First-principles data

Calculations on amorphous Ge10As6Ga6Se69.4Te8.6 with DFT-HSE06 (remark: a learned potential made the glass) yield a calculated Eg excluding tail states of 1.80 eV.
Calculations on a-S0.67Ge0.33 with DFT-HSE06 (remark: a learned potential made the glass) yield a calculated Eg excluding tail states of 2.94 eV.
With DFT-HSE06, we obtain for a-Te-Ge (30 at.% Ge, balance Te) (remark: a learned potential made the glass) a calculated Eg excluding tail states of 1.17 eV.
With DFT-HSE06, we obtain for a-Se0.39Ge0.35As0.15Te0.11 (remark: a learned potential made the glass) a calculated Eg excluding tail states of 1.80 eV.
Calculations on a-Te0.341Se0.279Si0.2Ge0.18 with DFT-HSE06 (remark: a learned potential made the glass) yield a calculated Eg excluding tail states of 1.77 eV.
With r2SCAN+D3, we obtain for a-Te0.344As0.27Sb0.23Ge0.08Se0.076 (remark: a learned potential made the glass) a calculated Eg excluding tail states of 1.08 eV.
Calculations on amorphous Ge30Sb22Te48 with DFT-HSE06 (remark: a learned potential made the glass) yield a calculated Eg excluding tail states of 1.24 eV.
With DFT-HSE06, we obtain for a-Ge0.4Te0.308Sb0.14Se0.092Si0.06 (remark: a learned potential made the glass) a calculated Eg excluding tail states of 1.31 eV.
Calculations on a-Se0.69Sb0.19Ge0.12 with DFT-HSE06 (remark: a learned potential made the glass) yield a calculated Eg excluding tail states of 2.19 eV.
Calculations on a-Te0.429Ge0.35Se0.221 with DFT-HSE06 (remark: a learned potential made the glass) yield a calculated Eg excluding tail states of 1.41 eV.
With DFT-HSE06, we obtain for a-Se0.75Si0.18Sb0.07 (remark: a learned potential made the glass) a calculated Eg excluding tail states of 2.46 eV.
Calculations on a-Te0.456As0.28Se0.144Ge0.12 with DFT-HSE06 (remark: a learned potential made the glass) yield a calculated Eg excluding tail states of 1.56 eV.
Calculations on amorphous Ge31Si20Se32.8Te16.2 with DFT-HSE06 (remark: a learned potential made the glass) yield a calculated Eg excluding tail states of 1.71 eV.
With DFT-HSE06, we obtain for amorphous As48Se52 (remark: a learned potential made the glass) a calculated Eg excluding tail states of 2.07 eV.
With DFT-HSE06, we obtain for a-Se0.56Ge0.18Si0.15As0.11 (remark: a learned potential made the glass) a calculated Eg excluding tail states of 2.28 eV.
Calculations on a-Se0.349As0.27Ge0.18Si0.13Te0.071 with DFT-HSE06 (remark: a learned potential made the glass) yield a calculated Eg excluding tail states of 1.87 eV.